rhombohedral perovskite lanthanum aluminate, Si–F defect pair (SiAl–FO) / DFT (r2SCAN) / ΔE relative to the closest pair (lowest found, q = +2, d = 4.14 Å): -0.13 eV / ΔE relative to the closest pair (lowest found, q = +2, d = 4.34 Å): -0.13 eV / ΔE relative to the closest pair (lowest found, q = +2, d = 4.35 Å): -0.13 eV